First-principles data

EuZnIO6 (space group P312) by DFT (r2SCAN) -> abs(m_spin) on Eu (SOC) 5.98 μB, net spin magnetic moment including spin–orbit interaction 5.98 μB per formula unit